C2H3KS3 (P21/c, #14) by r2SCAN+rVV10 => E_hull 99 meV per atom, energy of cohesion 3.91 eV per atom, density ρ 1.72 g/cm3
KAg2SbSe4 (I-42m, #121) by r2SCAN+rVV10 shifted to the HSE06 gap => refractive index in the long-wavelength limit 2.69, electronic dielectric constant 7.26, real refractive index (589 nm) 3.55, birefringence in the long-wavelength limit 0.322, birefringence value (Δn) at λ = 589 nm 1.022, energy at which direct absorption first reaches 1 per micrometre 1.90 eV
Tl3Y3SnS8 (R-3m, #166) by r2SCAN+rVV10 => dNN(Sn–S) 2.60 Å, dNN(Y–S) 2.72 Å, dNN(Tl–S) 3.20 Å
MnGaTaO6 (P42nm, #102) by r2SCAN+U => largest sphere-integrated spin magnetic moment 2.62 μB, relative energy of the lowest-lying non-altermagnetic spin structure (lowest altermagnet taken as zero) -6.7 meV per magnetic atom
MnCo3 (Immm, #71) by r2SCAN meta-GGA => average Bader charge of Mn 0.45 e, average Bader charge of Co -0.15 e
MgSnTe2 (P3m1, #156) by r2SCAN+rVV10 => centroid of the occupied Te 5p PDOS (E_VBM = 0) -2.43 eV
ZrC5H5Br3 (P-1, #2) by r2SCAN+rVV10 shifted to the HSE06 gap => energy at which direct absorption first reaches 1 per micrometre 3.50 eV, computed absorption onset energy minus bandgap 0.15 eV, energy at which direct absorption first reaches 10 per micrometre 4.06 eV, α at 589 nm (direct transitions only) 0.00 per μm, ideal solar cell efficiency for a 0.5 μm thick absorber with direct absorption only 1.3 %
Ta4GaP (P4/mcc) by r2SCAN meta-GGA => real part of the dielectric constant at a wavelength of 633 nm 5.4, ε2 at 633 nm 28
Sr3Mg7Pt4 (C2/m, #12) by r2SCAN meta-GGA => DOS at the Fermi level (SOC included) 0.43 per eV per atom
Ni3Al9Si (P63/mmc, #194) by r2SCAN meta-GGA => resistivity–mean free path product along the worst axis 16.2 ×10⁻¹⁶ Ω m²
BaCuAsF (P4/nmm, #129) by r2SCAN meta-GGA => Cu NQCC (absolute value) 1.26 MHz, highest Cu NQR frequency 0.628 MHz, electric field gradient Vzz at As 2.28 ×10²¹ V/m², EFG asymmetry (As) 0.00, As NQCC (absolute value) 17.1 MHz, highest As NQR frequency 8.56 MHz
Y3MnInS7 (P63) by r2SCAN meta-GGA => bulk modulus K 56 GPa